Q: What does r2SCAN+rVV10 give for triclinic C6H16CaN14O10 (space group P-1, no. 2)?
A: The average electron effective mass is 36.00 m_e.

Task: estimate the r²SCAN result for orthorhombic CdCrSnS4 (space group Imma, no. 74).
Answer: resistivity–mean free path product along the worst axis 48.9 ×10⁻¹⁶ Ω m² and spin polarization of the current 4 %

Task: estimate the r²SCAN result for orthorhombic Cu2AuSn (space group Ama2, no. 40).
Answer: D(E_F) with spin-orbit interaction 0.26 per eV per atom

Q: What does r²SCAN give for orthorhombic NiGa3 (space group Cmcm, no. 63)?
A: The cell volume per atom is 15 Å3/atom.